Computed values

compound; space group; system; functional; remark; result
(100) HfF₄ with one additional HfF₄ unit; -; reaction Hf* + 4 F* + 2 SiI4(g) → HfF2I2(g) + 2 SiFI3(g) at the added Hf atom (originally bonded to 6 F), lateral cell area of 1.52 nm²; RPBE//r2SCAN+rVV10; r2SCAN+rVV10 missed its lab check on which materials etch; net reaction energy per atom removed -0.37 eV
MnCl2(10-14); -; reaction Mn* + N2H4(g) → Mn(N2H4)* at a top Mn atom (originally bonded to 5 Cl), 1.58 nm² cell; HSE06-D3(BJ)//r2SCAN+rVV10; not checked against measurements; ligand-uptake reaction energy -1.07 eV
CH₃CH(CH₃)NCH* → CH₃C(CH₃)NCH* + H* on the Al-terminated NiAl(100) surface; -; -; optB88-vdW//rev-vdW-DF2; the same calculation in rev-vdW-DF2 missed its lab check; activation barrier relative to the adsorbed reactant 1.05 eV
rocksalt magnesium oxide; -; pair made of a boron substitutional on magnesium and a vacant magnesium site, charge 0, spin 1/2, about Cs symmetry, nucleus: B with 3 O at 1.39 to 1.45 Å and 2 Mg at 2.40 Å, part of the defect, 3.34 Å from the atom with the most spin; r2SCAN on HSE06 geometries; HSE06, which gave the structure, may spread the hole too far; "nuclear quadrupole coupling constant of ¹¹B 3.43 MHz; Voronoi spin population of the atom -0.001 electrons"
zincblende aluminum phosphide; -; strontium substitutional on aluminum; HSE06 hybrid DFT; -; "d_NN(Sr–P) at q = +1 2.82 Å; displacement of Sr from the lattice site in charge state +1 1.05 Å; d_NN(Sr–P) at q = 0 2.73 Å; displacement of Sr from the lattice site in charge state 0 0.79 Å"
ScAl₇N₈; Cm, no. 8; bromine substitutional on nitrogen, ordered compound, not a random alloy, Wyckoff site 2a, 4 × Al at d_avg = 1.94 Å; DD-RSH-CAM; "not converged with the cell's size; a charge may not be stable"; "acceptor ionization energy (0/−1) 5.93 eV; (0/−1) level's depth below the conduction band minimum 0.07 eV"
reaction Ru(Cp)* → Ru* + (Cp)* on Al/Ru-terminated RuAl(110); -; -; optB88-vdW//rev-vdW-DF2; this method puts whole depositions too far uphill; ΔE of reaction with adsorbates at infinite separation 0.98 eV
amorphous Ga-Zn-O with Ga:Zn = 5:1; -; O atom (bonded to 3 Ga at 1.87 to 2.02 Å), defect-free quenched configuration #8; HSE06 on r2SCAN geometries; "such values missed their lab check; a learned potential made the glass"; C_Q (e²qQ/h) of ¹⁷O 6.54 MHz
the gas-phase dissociation LaH(OEt)2 → LaH(OEt) + OEt; -; -; r2SCAN-D4//ωB97X-D3(BJ); "not checked against measurements; a structure keeps a stray imaginary mode"; dissociation energy at 0 K 4.51 eV
hydroxylated monoclinic ZrO2(001), with 7.5 bridging OH per nm²; -; "C atom (in C8H26HfN4; bonded to 3 H and N; one of 8 alike) of reacted Hf(NMe2)4 (turned into C8H26HfN4 (with H2 from the slab, on O)), coverage 0.93 per nm²"; r2SCAN+rVV10; other products may be lower; "distance from C to its nearest bonded H neighbour 1.09 Å; longest C–H bond length 1.10 Å; bond distance R(C–N) 1.45 Å; height above the topmost non-hydrogen atom of the adsorbate-free surface 4.1 Å"
h-boron nitride; P6₃/mmc, no. 194; pair made of a boron antisite on the nitrogen site and a magnesium substitutional on boron, at the measured lattice, charge +2, spin 1/2, about Cs symmetry, nucleus: N with 3 B at 1.45 to 1.49 Å, 3.11 Å from the atom with the most spin, mean of 2 alike; DD-PBE0 on HSE06 geometries; -; "isotropic part of the nitrogen-14 hyperfine tensor 0.97 MHz; axial part b of the ¹⁴N hyperfine interaction (A∥ = a_iso + 2b) 1.41 MHz; ¹⁴N NQCC 0.97 MHz; Voronoi spin population of the atom 0.025 electrons"
the reaction CHCHCCHCHCO* → CHCHCCHCH* + CO* on Rh(100); -; -; optB88-vdW//rev-vdW-DF2; not checked against measurements; ΔE of reaction with adsorbates at infinite separation -0.61 eV
gas-phase protolysis InCp + CH3C(O)OH → In(CH3C(O)O) + CpH; -; -; PW6B95-D3(BJ)//ωB97X-D3(BJ); -; Δ_rH(298 K) 7.7 kJ mol⁻¹
CH₃CH₂CH₂CH* → CH₃CH₂CH₂C* + H* on the Si-terminated (101̄1) surface of hexagonal MoSi₂; -; -; harmonic transition-state theory on RPBE//rev-vdW-DF2; -; "log10 of the rate constant of the forward reaction in s⁻¹ at 200 °C 2.9; log10 of the rate constant of the forward reaction in s⁻¹ at 300 °C 4.6; log10 of the rate constant of the forward reaction in s⁻¹ at 400 °C 5.9; log10 k_b (s⁻¹ per site, unit coverages) at 300 °C 8.1"
a shorted capacitor of polar (Pca21) Hf0.5Zr0.5O2 (001) between O-ended RuO2(100) electrodes; -; 8 cation planes thick, ordered alloy, rutile RuO2 strained to fit the film, abrupt single-domain model, polarization counted from cubic fluorite, with 1/2 O removed and 1/2 F added for each outermost cation at its top interface, polarized away from the top interface, at the interface that the polarization points toward; r2SCAN+rVV10; "not checked against measurements; the film reconstructed here"; "out-of-plane separation Δz between the film's outermost cations and the electrode's terminating plane 1.48 Å; first-layer buckling of the electrode 0.54 Å; electrode Bader charge (half nearest the interface) -2.37 e/nm²; avg. Bader charge, outermost film O -1.15 e; maximum protrusion of film oxygen beyond the film's outermost cations 1.26 Å"
N on O's site in amorphous In-Ga oxide (In:Ga = 1:5); -; at an O site originally bonded to Ga at 1.84 Å, Ga at 1.91 Å, Ga at 1.95 Å, Fermi level at the conduction band minimum, against ½N2 and ½O2; r2SCAN meta-GGA; "a learned potential made the glass; not checked against measurements, and a related check on crystals missed; a single hole may be bound too weakly; one site in one model"; defect formation energy E^f[X^q] for q = 0 4.41 eV
amorphous indium gallium zinc oxide with an atomic ratio of In:Ga:Zn = 2:1:3; -; nearest metal to an H on metal at an O vacancy holding one H (charge +1); r2SCAN meta-GGA; "such values missed their lab check; a learned potential made the glass"; "absolute ⁷¹Ga C_Q (mean of 4 sites where that metal is Ga) 17.1 MHz; smallest magnitude of the ⁷¹Ga quadrupole coupling constant C_Q over 4 sites where the metal is Ga 9.2 MHz; greatest absolute value of e²qQ/h (C_Q) for ⁷¹Ga among 4 such sites occupied by gallium 27.6 MHz; 1σ variability of the ⁷¹Ga QCC magnitude (C_Q) among 4 Ga sites 7.8 MHz"
InGaZnO₄ (amorphous, low density, 4.75 g/cm³); -; "Zn atom (bonded to 4 O; 3.71 Å from the defect) at an O vacancy with one H 4.1 Å away (charge +1; as H on metal; the missing O was bonded to 2 Ga and 1 Zn; the metals nearest to the vacant site are Zn at 2.0 Å, Ga at 2.5 Å, Ga at 3.3 Å, In at 3.6 Å and In at 3.7 Å)"; LAK on r2SCAN geometries; "such values missed their lab check; a learned potential made the glass; includes a lasting rearrangement of the glass; the sign means little, as η is near 1"; ⁶⁷Zn NQCC (C_Q) -28.3 MHz
V_O–NH complex near the m-HfO₂(001)/a-SiO₂ interface; -; at a depth of 6.2 Å in amorphous SiO₂ from interface 1; HSE06 hybrid DFT; "one site in one model; this method missed its lab check"; E_t − E_V (+1/0, m-HfO₂) 0.72 eV
free pair of neutral lanthanum and lead atoms; -; lowest state found, referenced to the free atoms; scalar-relativistic Hartree-Fock; not checked against measurements; "interaction energy at a separation of 0.4 Å 9629.4 eV; interaction energy at a separation of 0.45 Å 6783.6 eV; interaction energy at a separation of 0.5 Å 4936.0 eV; interaction energy at a separation of 0.6 Å 2734.0 eV; interaction energy at a separation of 0.7 Å 1593.6 eV; interaction energy at a separation of 0.8 Å 980.2 eV"
zinc-blende InP; F-43m; Ta on In's site, net spin 1 μB at charge +1 and 2 μB at charge 0; HSE06 hybrid DFT; such barriers missed their lab check, and real ones can be far lower; "electron capture barrier E_b (classical, CCD, initial charge state q = +1) 0.17 eV; Marcus electron-capture barrier, q = +1 0.17 eV; ΔE_b for h⁺ capture (Marcus), initial charge state 0 1.35 eV"
WSi₂(112) surface reaction WOF₄* → WOF₃* + F* (tetragonal structure, Si-terminated slab, 14.5 at./nm² of preadsorbed Si); -; simulation cell of 1.24 nm² in the surface plane; r2SCAN+rVV10//rev-vdW-DF2; "the same calculation in rev-vdW-DF2 missed its lab check on clean surfaces' barriers; an adsorbed state may be short-lived; the search may have missed a lower arrangement of the layer"; activation barrier relative to the adsorbed reactant 0.35 eV
TaH(CH₃)₃Cl + SiH₄ → TaH₂(CH₃)₃ + SiH₃Cl (gas-phase ligand exchange); -; -; transition-state theory with Eckart tunneling on r2SCAN-D4//ωB97X-D3(BJ); not checked against measurements; "decadic logarithm of the reaction rate constant in cm³ per molecule per second at 100 °C in the high-pressure limit -25.7; decadic logarithm of the reaction rate constant in cm³ per molecule per second at 200 °C in the high-pressure limit -23.2; decadic logarithm of the reaction rate constant in cm³ per molecule per second at 300 °C in the high-pressure limit -21.5; decadic logarithm of the reaction rate constant in cm³ per molecule per second at 400 °C in the high-pressure limit -20.3"
regular Si-Si bond with added 2 H near the interface of SiO2 on relaxed Si0.5Ge0.5(001); -; in the Si₀.₅Ge₀.₅, 0.7 Å away from interface 2; HSE06 hybrid DFT; "one site in one model; not checked against measurements"; "total detachment energy of 2 H to free atoms at unchanged charge state 0 4.54 eV; binding energy of 2 H atoms with respect to free atoms, positive for bound, Fermi level at the Si₀.₅Ge₀.₅ valence-band edge 4.54 eV; dissociation energy into 2 free H atoms, Fermi level at midgap of Si₀.₅Ge₀.₅ 4.54 eV; dissociation energy into 2 free H atoms, Fermi level at the CBM of Si₀.₅Ge₀.₅ 4.54 eV"